[r2SCAN meta-GGA] VCu3 (#225): average DOS within approximately ±0.2 eV of the Fermi level = 0.534 states/eV per atom, mean magnitude of the group velocity on the Fermi surface = 2.937 10⁵ m/s
[SevenNet-l3i5 (machine-learned potential)] GaB2P2Sb (#156), pressurized to 20 GPa: V/N = 14.3 Å³ per atom
[r2SCAN+D3(BJ)] BiSbSe2Te (P21/m): average electron effective mass = 0.15 mₑ
[optPBE-vdW] CuPdSn8 (#21): formation energy = -0.08 eV/atom
[r2SCAN meta-GGA] Rb2GeCl2Br4 (#12): ρ_calc = 3.760 g cm⁻³, average nearest-neighbor distance ⟨dNN⟩ = 2.682 Å, a-axis length = 12.65 Å, lattice constant b = 7.377 Å, unit cell dimension c = 7.387 Å, lattice angle β of the conventional cell = 125.7 deg
[DFT (PBEsol)] Pd2In3 (#164), +2% axial strain in the [11-20] direction: lowest zone-center optical phonon frequency (negative if imaginary) = 89.00 cm-1
[rigid-ion Morse (force field)] rocksalt zinc oxide (#225), -0.5% axial strain in the [001] direction: energy difference ΔE with respect to the unstrained lattice = 0.188 meV atom⁻¹, applied uniaxial stress (σ > 0 for tension) = -1.343 GPa
[r2SCAN meta-GGA] silver gallium selenide (#115), +2.4% axial strain in the [110] direction: calculated E_gap = 0.26 eV [lab value: unstrained AgGaSe2 (I-42d): band gap 1.83 eV (direct)]